Simulation summary

AlNiSm3S7 in #173 (600 K) was studied in DFT-r2SCAN, where its cutoff frequency for 50% of the phonon heat transport equals 35 cm⁻¹ and its cutoff frequency for 90% of the phonon heat transport equals 84 cm⁻¹.